{"compound": "amorphous Si3N4 with 4.3 NH2 and 4.3 NH per nm²", "system": "reaction N-H* + Ru(acac)2(CO)2 → N-Ru(acac)(CO)2* + Hacac (Ru(acac)2(CO)2 = bis(acetylacetonato)dicarbonylruthenium), 2.33 nm² cell, gas at 10 Pa", "method": "transition-state theory on optB88-vdW//r2SCAN+rVV10", "remark": "r2SCAN+rVV10 missed its lab check on sticking probabilities; its edge-sharing tetrahedra may be unusually reactive; one patch of a glass that a learned potential made; the saddle may be that of another motion; the slab has a lower form", "Arrhenius activation energy of the reaction from the adsorbed state (250 °C) [eV]": 1.29, "log10 of the rate constant of the reaction from the adsorbed state in s⁻¹ (250 °C)": 0.0, "log10 of the reverse rate constant in s⁻¹ (250 °C)": 10.9, "log10 of the reaction probability per collision (250 °C)": -10.1}
{"compound": "bare Cu(111) slab", "system": "reaction [C4H9S]* + TiBr4 → Br* + [C4H9S]TiBr3 at a full inhibitor layer of butanethiol (bound by BuSH → C4H9S* + ½ H2; 6.1 per nm²), less one molecule per cell,, simulation cell cross-section 1.48 nm²", "method": "rev-vdW-DF2//r2SCAN+rVV10", "remark": "not checked against measurements; the top may be a constrained point on the way into the layer", "transition-state energy (relative to the separated reactants) [eV]": 0.68}
{"compound": "bare Ru(0001)", "system": "reaction Ru(tmm)(CO)3 → Ru(tmm)(CO)2* + CO* (Ru(tmm)(CO)3 = tricarbonyl(trimethylenemethane)ruthenium) at a full inhibitor layer of 1-octanethiol (bound by OctSH → C8H17S* + ½ H2; 5.7 per nm²), 1.57 nm² cell", "method": "optB88-vdW//r2SCAN+rVV10", "remark": "not checked against measurements; a higher saddle may lie on the way; an unconfirmed saddle; the inhibitors move aside, over an unknown barrier", "transition-state energy (relative to the separated reactants) [eV]": 2.53, "activation barrier (from the adsorbed state) [eV]": 2.95, "shift of the transition-state energy by the inhibitor (inhibited less uninhibited surface, each at its best site) [eV]": 5.68}
{"compound": "TiN (100), bare", "system": "tricarbonyl(trimethylenemethane)ruthenium adsorbed on a full inhibitor layer of 1,3-dimethylimidazol-2-ylidene (bound by IMe → C5H7N2* + ½ H2; 3.4 per nm²), simulation cell cross-section 1.78 nm²", "method": "r2SCAN+rVV10", "remark": "not checked against measurements; its electronic state is in doubt", "molecular adsorption energy (negative if bound) [eV]": -0.72}
{"compound": "amorphous HfO2 with 6.7 OH/nm²", "system": "reaction SiMe3(NEt2) → SiMe3* + NEt2* (with one of the surface's OH pulled off it and onto the Si, so that the unit has no bond to the surface; SiMe3(NEt2) = (diethylamino)trimethylsilane), simulation cell cross-section 1.19 nm²", "method": "ωB97M-V//r2SCAN+rVV10", "remark": "r2SCAN+rVV10 missed its lab check on barriers; one patch of a glass that a learned potential made", "activation barrier (from the adsorbed state) [eV]": 1.52, "transition-state energy (relative to the separated reactants) [eV]": 0.37}
{"compound": "amorphous RuO2 film on Ru(0001) bearing 3.8 OH/nm² (model of the native oxide on Ru)", "system": "H2O adsorbed on a full inhibitor layer of butanethiol (bound by BuSH + OH* → C4H9S* + H2O; 3.8 per nm²), simulation cell cross-section 1.57 nm²", "method": "transition-state theory on r2SCAN+rVV10", "remark": "this method missed its lab check on layers' densities and losses; its electronic state is in doubt; one patch of a glass that a learned potential made", "Arrhenius activation energy of molecular desorption (250 °C) [eV]": 0.87, "log10 of the prefactor of molecular desorption in s⁻¹ (250 °C)": 17.3, "log10 of the rate constant of molecular desorption in s⁻¹ (150 °C)": 6.9, "log10 of the rate constant of molecular desorption in s⁻¹ (250 °C)": 8.9, "log10 of the rate constant of molecular desorption in s⁻¹ (350 °C)": 10.2, "log10 of the rate constant of molecular desorption in s⁻¹ (450 °C)": 11.2}
{"compound": "SiOCH, modeled as methylated amorphous SiO2 with 2.8 Si-CH3 and 1.4 OH per nm²", "system": "dicobalt hexacarbonyl tert-butylacetylene adsorbed, simulation cell cross-section 1.45 nm²", "method": "r2SCAN+rVV10", "remark": "not checked against measurements; one patch of a glass that a learned potential made; the slab may have a lower form", "molecular adsorption energy (negative if bound) [eV]": -0.75}
{"compound": "amorphous MoO3 slab with a surface OH density of 4.1 per nm², modeling the native oxide on molybdenum", "system": "reaction [C2H5O]* + HfCl4 → Cl* + [C2H5O]HfCl3 at a full inhibitor layer of ethanol (bound by EtOH + OH* → C2H5O* + H2O; 3.4 per nm²), less one molecule per cell,, 1.46 nm² periodic slab, gas held at 10 Pa", "method": "transition-state theory on rev-vdW-DF2//r2SCAN+rVV10", "remark": "not checked against measurements; no saddle was found; one patch of a glass that a learned potential made; the products lie above the transition state; with estimated vibrations", "log10 of the forward rate per site in s⁻¹, ignoring the reverse reaction (250 °C)": 4.1}
{"compound": "Si0.5Ge0.5(100) with OH on each dimer's Si and H on its Ge, on alternate sides of the row", "system": "reaction O-H* + MoO2Cl2 → O-MoOCl2(OH)*, simulation cell cross-section 1.22 nm²", "method": "r2SCAN+rVV10", "remark": "not checked against measurements; one random arrangement of the alloy", "reaction energy (from the separated reactants to the adsorbed products) [eV]": -0.96}
{"compound": "bare Mo(110) slab", "system": "reaction HfCp2Me2 → HfC6H8* + C5H5* + CH3* (in which further bonds part too; HfCp2Me2 = bis(cyclopentadienyl)dimethylhafnium), 1.12 nm² periodic slab, gas held at 10 Pa", "method": "transition-state theory on rev-vdW-DF2//r2SCAN+rVV10", "remark": "this method missed its lab check on sticking probabilities; a higher saddle may lie on the way; other bonds change too; the saddle covers only part of the step; with estimated vibrations", "log10 of the reverse rate constant in s⁻¹ (250 °C)": -2.7, "log10 of the reaction probability per collision (250 °C)": 0.0}
{"compound": "non-crystalline TiO2 (OH coverage 4.1 nm⁻²) carrying the adduct of O-H* + Mo(cht)(CO)3 → O-Mo(CO)3(cht·H)*", "system": "reaction Mo(CO)3(cht·H)* + H2 → Mo(CO)2(cht·H)(H2)* + CO, simulation cell cross-section 1.46 nm²", "method": "r2SCAN+rVV10", "remark": "not checked against measurements; a lower path may exist; one patch of a glass that a learned potential made; the ligand could probably leave far faster unaided", "activation barrier (from the adsorbed state) [eV]": 0.98, "transition-state energy (relative to the separated reactants) [eV]": 0.84}
{"compound": "bare W(110)", "system": "Mo(C6H6)2 adsorbed on a full inhibitor layer of butanethiol (bound by BuSH → C4H9S* + ½ H2; 6.1 per nm²), 1.48 nm² cell", "method": "r2SCAN+rVV10", "remark": "not checked against measurements; a structure isn't fully relaxed", "molecular adsorption energy (negative if bound) [eV]": -0.50}